DFT results

When Li2CeYF8 (I-4) is calculated with HSE06 hybrid DFT, the calculated smallest valence-to-conduction band separation at the same k-point is 4.87 eV. When ScCuAg (P4/mmm) is calculated with r2SCAN meta-GGA, the λ_dip (reflectance) is 700 nm and the reflectivity at the bottom of the spectral dip is 45 %. We ran r2SCAN meta-GGA on WRh2 (Pnma) and found that its unscreened free-carrier plasma energy ħω_p is 3.62 eV, its unscreened plasma energy (minimum over polarisation directions) is 3.32 eV, its lowest plasmon excitation energy is 10.55 eV, its solar absorptance αs (opaque) is 36 %, its luminous transmittance of a 10 nm thick film is 10 % and its bandwidth of hyperbolic dispersion is 0.00 eV. When Ag3Au2Sn (Fddd) is calculated with r2SCAN meta-GGA, the lightness (L*) is 87, the a* (CIELAB colour) is 1, the CIELAB b* (+ yellow, − blue) is 4 and the C* (CIELAB color) is 4. When trivanadium silicide (I-42m) is calculated with r2SCAN meta-GGA, the smallest vanadium–vanadium separation d_min is 2.20 Å and the minimum vanadium–silicon bond distance d_min is 2.43 Å. When FeAl6Si2 (P-62m) is calculated with r2SCAN meta-GGA, the ΔHf is -0.02 eV/atom. We ran r2SCAN+U on Pu2O(AsO4)2 (C2221) and found that its average Bader volume of Pu is 16.1 Å^3, its average Bader volume of As is 8.0 Å^3 and its average Bader volume of O is 17.1 Å^3. When ReOF3 (P42/mnm) is calculated with r2SCAN+rVV10, the g(EF) is 0.25 per eV per atom. When Sr2Pt4GeSb3 (P-4m2) is calculated with r2SCAN meta-GGA, the ratio of absorption cross-section to particle volume for a small sphere suspended in water at wavelengths of 400 to 700 nm is 26 μm²/μm³ and the ratio of absorption cross-section to particle volume for a small sphere suspended in water at wavelengths of 700 to 1350 nm is 7.0 μm²/μm³. We ran r2SCAN meta-GGA on KNaGeF6 (Pnma) and found that its me* is 0.66 m_0. We ran r2SCAN meta-GGA on Ca8Ag2Ga (C2/m) and found that its C11 is 40.5 GPa, its C12 is 16.5 GPa, its C13 is 17.8 GPa, its C22 is 44.9 GPa, its C23 is 19.6 GPa and its C33 is 43.5 GPa. When SrLaTi2O6 (I-42m) is calculated with r2SCAN+U, the oxygen 2p occupation number per atom is 5.0 and the occupied O 2p band center relative to the Fermi level is -5.60 eV. We ran r2SCAN+rVV10 shifted to the HSE06 gap on Cs2LiIrCl6 (P-3m1) and found that its energy at which direct absorption first reaches 1 per micrometre is 3.80 eV, its calculated absorption onset relative to the band gap is 0.24 eV, its energy at which direct absorption first reaches 10 per micrometre is 5.54 eV, its direct contribution to the absorption coefficient at 589 nm is 0.00 per μm and its theoretical maximum power conversion efficiency of a 0.5 μm thick solar cell from direct absorption is 0.4 %. We ran r2SCAN meta-GGA on Li6Ho(BO3)3 (P21/c) and found that its B/G is 1.93, its longitudinal sound velocity is 6.51 km s⁻¹, its vt is 3.60 km s⁻¹, its average sound speed v_avg is 4.01 km s⁻¹, its Debye temperature is 559 K and its glass limit of κ_lat is 1.7 W m-1 K-1. We ran r2SCAN meta-GGA on Y6C2Se3S (C2/m) and found that its ε2^inter(3 eV) is 4.4 and its ε2^inter(5 eV) is 7.5. When ScVO2(SeO3)2 (P21/c) is calculated with r2SCAN meta-GGA, the ΔHf is -1.95 eV/atom.